DFT results

crystal; space group; theory; result
Rb2K3IO6; C2/m; DFT (r2SCAN); "mean Bader charge (Rb) 0.84 e; mean Bader charge (K) 0.83 e; mean Bader charge (I) 3.52 e; mean Bader charge (O) -1.28 e"
monoclinic KLiAgI₃; P2₁/m; r2SCAN+rVV10; "nearest neighbours (Li–I) 2.74 Å; nearest neighbours (Ag–I) 2.86 Å; nearest neighbours (K–I) 3.49 Å"